First-principles data

TM predicts that neutral Al on the Pt site in monoclinic MgZr3Pt2PdAl2 (Cm, monoclinic) (supercell size: 27 atoms) has an average DOS within approximately ±0.4 eV of the Fermi level of 0.521 states/eV per atom.
hybrid DFT (HSE06) predicts that a (10-10) film of La3Bi2Se (about 12 Å thick (on the ordered crystal's own axes)) has an average DOS within approximately ±0.2 eV of the Fermi level of 0.498 states/eV per atom.
r2SCAN+SOC predicts that a (0001)-oriented hexagonal Hf3ZrIn3 surface (P6_3/m, hexagonal) (t_film = 12.5 Å) has a calculated band gap Eg of 0.00 eV.
revTPSS gives the (11-20) surface of HgMgTe2 (R3m) (9.2 Å film) (remark: doubtful: it includes the strain energy of another functional's geometry) a surface formation energy of 0.21 J/m2.
DFT (PBEsol) gives neutral Cr on the Ga site in cubic CrGa4 (Im-3m, cubic) (supercell size: 25 atoms) an average DOS within approximately ±0.4 eV of the Fermi level of 0.320 states/eV per atom, a spin polarisation in the vicinity of the Fermi level of 21.95 %, a net μ_spin per cell of 2.944 Bohr magnetons and a maximum site-projected spin moment of 2.859 Bohr magnetons.
DFT (r2SCAN) predicts that a (100)-oriented tetragonal KMnTe2 surface (I-4m2, tetragonal) (t_film = 8.5 Å) has a work function of 4.64 eV.
PET-OMat-S (machine-learned potential) predicts that Ga substituting for Tl in YbPdTl (P31m) (1 in 9) has a substitution energy E_sub of -0.81 eV.
hybrid DFT (HSE06) predicts that a (110)-oriented CsCl-type CsH surface (Pm-3m, cubic) (t_film = 10.5 Å) (remark: doubtful: the cell, or its vacuum, may be too small for this result) has an E_vac − E_CBM of 0.66 eV.
DFT (PBEsol) gives Pb replacing Bi in trigonal PdSn6Bi2 (P31m, trigonal) (1 out of 6) a substitution energy E_sub of -0.05 eV.
hybrid DFT (HSE06) predicts that Co2NiAl5 (I4mm) (remark: doubtful: it includes the strain energy of another functional's geometry) has an enthalpy of formation of -0.28 eV/atom.
PBEsol+DMFT gives CrAu8Ag2 (P-1) (remark: not the ground state) a max. long-lived d moment (PM state) of 4.473 Bohr magnetons and a maximum short-time (τ = 0) d-shell moment of 4.536 Bohr magnetons.
HISS gives hexagonal Ti2Sn (P6_3/mmc, hexagonal) an average DOS within approximately ±0.4 eV of the Fermi level of 0.379 states/eV per atom.
hybrid DFT (HSE06) gives a (10-10)-oriented wurtzite LiBr surface (P6_3mc, hexagonal) (t_film = 3.6 Å) an ionization potential (IP) of 8.00 eV.
DFT (LDA) predicts that rhombohedral MgAl10O16 (R3m, rhombohedral) has a calculated max. energy gap near EF of 4.517 eV and a calculated HOMO-LUMO gap of 4.517 eV.
DFT (r2SCAN) predicts that a (11-20)-oriented hexagonal V4AuAsN2 surface (P-6m2, hexagonal) (t_film = 4.5 Å) has a surface formation energy of 1.77 J/m2.
DFT (LDA) predicts that Sb replacing Se in tetragonal CuIn2AsSe2 (I-4m2, tetragonal) (1 out of 10) (remark: doubtful: it includes the strain energy of another functional's geometry) has a substitution energy E_sub of 1.37 eV.
BEEF-vdW predicts that a (001)-oriented monoclinic Tl2HgBr4 surface (C2/m, monoclinic) (t_film = 14.8 Å) has a calculated minimum direct band gap of 2.274 eV.
hybrid DFT (HSE06) predicts that triclinic In2GaAlO6 (P1, triclinic) has a calculated band gap Eg of 3.01 eV.
hybrid DFT (HSE06) predicts that a (11-20)-oriented trigonal Rb2NaRhCl6 surface (P-3m1, trigonal) (t_film = 10.4 Å) has an E_vac − E_CBM of 3.81 eV.
BEEF-vdW predicts that the (010) surface of K2CuNbSe4 (Fddd) (13.4 Å film) (remark: doubtful: it includes the strain energy of another functional's geometry) has a surface formation energy of 0.28 J/m2.
DFT (r2SCAN) gives Pb substituting for Al in YGaAl2 (P4/mmm) (1 in 16) a substitution energy E_sub of 0.55 eV.
LDA (VWN) gives cubic HfPd3 (Pm-3m, cubic) (remark: doubtful) an average DOS within approximately ±0.4 eV of the Fermi level of 0.645 states/eV per atom.
SevenNet-0 (machine-learned potential) predicts that Lu replacing Sc (site 1 of 2) in cubic Sc2O3 (Ia-3, cubic) (1 out of 16) has a substitution energy E_sub of -0.25 eV.
DFT (PBEsol) gives orthorhombic Sr3SeTe2 (Immm, orthorhombic) (remark: doubtful) a conduction-band effective mass of 0.36 mₑ.
BEEF-vdW predicts that a (100)-oriented tetragonal ZrTa2N surface (P4/nmm, tetragonal) (t_film = 4.9 Å) has a work function of 3.65 eV.
r2SCAN+SOC gives Si replacing Sb in hexagonal Zr5RuSb3 (P6_3/mcm, hexagonal) (1 out of 12) (remark: doubtful: it includes the strain energy of another functional's geometry) a substitution energy E_sub of -0.04 eV.
DFT (LDA) predicts that a (001)-oriented monoclinic Y3Ge2Si2 surface (C2/m, monoclinic) (t_film = 6.7 Å) has an average DOS within approximately ±0.2 eV of the Fermi level of 0.645 states/eV per atom.
DFT (PBEsol) gives a neutral P vacancy (site 6 of 6) in InAl3B2P6 (P3m1) (36-atom cell) a net μ_spin per cell of 1.001 Bohr magnetons and a maximum site-projected spin moment of 0.110 Bohr magnetons.
PBEsol+DMFT predicts that cubic Fe4RhPt (F-43m, cubic) has a max. long-lived d moment (PM state) of 2.061 Bohr magnetons and a maximum short-time (τ = 0) d-shell moment of 2.507 Bohr magnetons.
SG4 gives the (100) surface of Au2Zn2In (P4/mbm) (3.9 Å film) (remark: doubtful: it includes the strain energy of another functional's geometry) a surface formation energy of 1.00 J/m2.
r2SCAN+D3(BJ) gives TeSe3O8 (Pm) an energy at which optical absorption first reaches 10 per micrometre of 4.328 eV, a power reflection coefficient at 589 nm of 14.19 %, a refractive index at a wavelength of 589 nm of 2.209, an optical extinction coefficient at a wavelength of 589 nm of 0.000, a refractive index at a wavelength of 193 nm of 2.207 and an optical extinction coefficient at a wavelength of 193 nm of 1.486.
hybrid DFT (HSE06) gives cubic Mg3CuO4 (Pm-3m, cubic) a calculated band gap Eg of 0.00 eV.